| Compound | Space group | Method | Remark | Onset of direct absorption at 1 per μm [eV] | Computed onset above band gap [eV] | Onset of direct absorption at 10 per μm [eV] | Direct absorption at 589 nm [per μm] | Efficiency of an ideal solar cell 0.5 μm thick by direct absorption [%] |
|---|---|---|---|---|---|---|---|---|
| Na3VBr6 | C2 | r2SCAN+U+rVV10 shifted to the HSE06 gap | - | 2.87 | 0.16 | 4.63 | 0.00 | 5.6 |
| Cs₃SmF₆ | No. 12 | r2SCAN shifted to the HSE06 gap | 4f levels left out | 8.26 | 0.26 | 9.58 | 0.00 | 0.0 |
| C₁₀H₁₆N₆S | No. 2 | r2SCAN+rVV10 shifted to the HSE06 gap | - | 3.80 | 0.03 | 5.43 | 0.00 | 0.3 |
| Zn₂NiWO₆ | No. 14 | r2SCAN+U shifted to the HSE06 gap | - | 3.72 | 0.12 | 4.08 | 0.00 | 0.5 |
| ZnBeSe₂ | No. 31 | r2SCAN shifted to the HSE06 gap | - | 3.59 | 0.16 | 4.63 | 0.00 | 1.0 |
| SrHgSiS₄ | No. 40 | r2SCAN+rVV10 shifted to the HSE06 gap | - | 3.47 | 0.53 | 3.67 | 0.00 | 1.2 |
| KGdSiS₄ | No. 4 | r2SCAN+rVV10 shifted to the HSE06 gap | - | 3.87 | 0.11 | 4.51 | 0.00 | 0.1 |
| MnC₆O₂N₆H₈ | No. 12 | r2SCAN+rVV10 shifted to the HSE06 gap | - | 5.26 | 0.12 | 6.62 | 0.00 | 0.0 |